Compound  Symmetry  Case  lab value  Method  Remark  Specific surface energy [J/m^2]
Zn₃Cd₂S₅  R3m  (112̄0) face, 5.9 Å thick  -  MACE-MPA-0 (machine-learned potential)  -  0.4
Al₂Ga₃As₃Sb₂  R3m  (112̄0) face, 4.1 Å thick  -  GGA-PBEsol  -  0.5
CuNi₂Co  P4mm  (1 1 0) face, 5.3 Å thick  -  GGA-PBE  -  2.1
Cu₂SrSb₂  P4/nmm  (1 0 0) face, 6.8 Å thick  -  r²SCAN  -  0.6
HgCd₂STe₂  Imm2  (0 1 0) face, 6.7 Å thick  -  WC  doubtful: it includes the strain energy of another functional's geometry  0.3
GaIn₂P₂As  Imm2  (0 1 0) face, 8.3 Å thick  -  GGA-PBE  -  0.6
FeB-type titanium monoboride  -  (0 1 0) face, 4.6 Å thick  -  PET-MAD-S 1.6 (machine-learned potential)  -  3.3
TiHfGe₂  Amm2  (0 1 0) face, 7.6 Å thick  -  GGA-PBEsol  -  1.8
InN  F-43m  (110) surface, 14.1 Å film  -  PET-OMAD-S (machine-learned potential)  -  1.5
rutile hafnium oxide  -  (0 0 1) face, 6.4 Å thick  -  revPBE  -  1.4
Pt₂CoFe  Pmmm  (1 1 0) face, 6.5 Å thick  -  GGA-PBEsol  -  2.1
Hf₄CN  Cmmm  (0 1 0) face, 7.6 Å thick  -  LDA  doubtful: it includes the strain energy of another functional's geometry  2.6
wurtzite gallium phosphide  P6₃mc  (101̄0) face, 6.6 Å thick  GaP (zinc-blende, F-43m): surface energy = 1.9 J/m² ((110) face)  PET-MAD-S 1.6+D3(BJ) (machine-learned potential)  -  0.9
PdPtTe₄  P2₁/c  (0 0 1) face, 13.3 Å thick  -  GGA-PBE  doubtful: it includes the strain energy of another functional's geometry  0.1
AuCuSb2  P-3m1  (10-10) surface, 7.4 Å film  -  PBEsol+D3  doubtful: it includes the strain energy of another functional's geometry  1.0
SrCo2As2  I4/mmm  (101) surface, 3.7 Å film  -  MACE-MPA-0 (machine-learned potential)  -  1.0
cesium tin(IV) iodide  Fm3̄m  (1 1 1) face, 13.3 Å thick  -  GGA-PBEsol  -  0.1
PtIrSi₂  Pmn2₁  (1 0 0) face, 5.3 Å thick  -  GGA-PBEsol  -  2.1
GaLiSSe  Pmn2₁  (1 0 0) face, 7.8 Å thick  -  PET-OMat-S (machine-learned potential)  -  0.2
rock-salt scandium bismuthide  Fm3̄m  (0 0 1) face, 14.9 Å thick  -  LDA  doubtful: it includes the strain energy of another functional's geometry  0.7
MoVN₂  P3̄m1  (101̄0) face, 4.8 Å thick  -  r²SCAN  -  2.2
ThAg2  P6/mmm  (11-20) surface, 7.2 Å film  -  r²SCAN  -  1.4
Pb₄Pt  P4/nbm  (1 0 0) face, 6.7 Å thick  -  GGA-PBEsol  -  0.4
β-Ga2O3  C2/m  (100) surface, 17.7 Å film  -  LDA  -  0.7
K5Cl4Br  R-3m  (11-20) surface, 6.8 Å film  -  PET-OMat-S+D3(BJ) (machine-learned potential)  -  0.4
ZrCrRu2  P4/mmm  (110) surface, 6.7 Å film  -  GGA-PBE  -  2.0
orthorhombic magnesium silicon nitride  -  (0 1 0) face, 6.5 Å thick  -  r²SCAN  -  2.2
Sc2Al  P63/mmc  (11-20) surface, 9.8 Å film  -  GGA-PBE  -  1.3
B27 titanium monosilicide  -  (1 0 0) face, 13.1 Å thick  -  PET-OMat-S (machine-learned potential)  -  2.3
zinc-blende indium antimonide  F4̄3m  (1 1 0) face, 14.1 Å thick  -  r2SCAN+rVV10  doubtful: it includes the strain energy of another functional's geometry  0.5
Mg₄PBr₅  P6̄2m  (101̄0) face, 20.4 Å thick  -  PBE+D3(BJ)  doubtful: it includes the strain energy of another functional's geometry  0.2
InScO3  C2/m  (001) surface, 6.6 Å film  -  GGA-PBEsol  -  0.8